First-principles data

Calculations on a (110)-oriented surface of Ba2Ti3Se8 in C2/m, monoclinic (d_slab = 19.8 Å) with DFT (r2SCAN) yield a mean distance to the closest neighbouring atom of 2.593 Å, a geometric slab thickness excluding atomic radii of 18.12 Å and a minimum interatomic distance of 2.385 Å.
Calculations on a (101) thin film of BaRu2As2 (~8 Å thick, indexed on the ordered crystal's axes, outermost As replaced by P) with DFT-PBEsol yield a mean distance to the closest neighbouring atom of 2.514 Å, a thickness t measured between outermost atomic centres of 6.266 Å and a distance from a substituted site to the nearest host atom in the film of 2.250 Å.
Calculations on a (100)-oriented surface of Sc2AlN3 in P21/m, monoclinic (d_slab = 5.3 Å) with DFT (r2SCAN) yield a mean distance to the closest neighbouring atom of 1.947 Å, a geometric slab thickness excluding atomic radii of 4.045 Å and a minimum interatomic distance of 1.844 Å.
Calculations on a (100)-oriented surface of PbO in P212121, orthorhombic (d_slab = 7.9 Å) with hybrid DFT (HSE06) yield a mean distance to the closest neighbouring atom of 2.211 Å, a geometric slab thickness excluding atomic radii of 4.729 Å and a minimum interatomic distance of 2.169 Å.
With DFT (r2SCAN), we obtain for a (100)-oriented surface of Ti4VGa3 in I4/mcm, tetragonal (d_slab = 10.0 Å) (remark: doubtful) a mean distance to the closest neighbouring atom of 2.608 Å, a geometric slab thickness excluding atomic radii of 9.166 Å and a minimum interatomic distance of 2.501 Å.
With DFT (r2SCAN), we obtain for a (110)-oriented surface of CaNbRh2 in P4/mmm, tetragonal (d_slab = 6.7 Å) a mean distance to the closest neighbouring atom of 2.719 Å, a geometric slab thickness excluding atomic radii of 5.400 Å and a minimum interatomic distance of 2.527 Å.
With DFT-PBEsol, we obtain for the (110) surface of Ti3VFe4 in P4/mmm (6.1 Å film) a mean distance to the closest neighbouring atom of 2.419 Å, a geometric slab thickness excluding atomic radii of 4.274 Å and a minimum interatomic distance of 2.308 Å.
With DFT (r2SCAN), we obtain for a (100)-oriented surface of CuInTe2 in Pmn21, orthorhombic (d_slab = 8.8 Å) a mean distance to the closest neighbouring atom of 2.602 Å, a geometric slab thickness excluding atomic radii of 7.086 Å and a minimum interatomic distance of 2.513 Å.
With DFT (r2SCAN), we obtain for a (110)-oriented surface of Mg4La5Al in P4/mmm, tetragonal (d_slab = 5.5 Å) a mean distance to the closest neighbouring atom of 3.270 Å, a geometric slab thickness excluding atomic radii of 3.426 Å and a minimum interatomic distance of 3.213 Å.
With DFT-PBEsol, we obtain for a (101) thin film of Zr6C2N (~10 Å thick ({301} of the parent tetragonal lattice), outermost C replaced by B) a mean distance to the closest neighbouring atom of 2.250 Å, a thickness t measured between outermost atomic centres of 8.022 Å and a distance from a substituted site to the nearest host atom in the film of 2.305 Å.
With hybrid DFT (HSE06), we obtain for a (100)-oriented surface of CdZn2SeTe2 in I-4m2, tetragonal (d_slab = 4.3 Å) a mean distance to the closest neighbouring atom of 2.528 Å, a geometric slab thickness excluding atomic radii of 3.048 Å and a minimum interatomic distance of 2.376 Å.
With DFT-PBEsol, we obtain for a (110) thin film of MgMnRhPt (t ≈ 9 Å, outermost Mg atoms replaced with Zn) a mean distance to the closest neighbouring atom of 2.590 Å, a thickness t measured between outermost atomic centres of 6.637 Å and a distance from a substituted site to the nearest host atom in the film of 2.624 Å.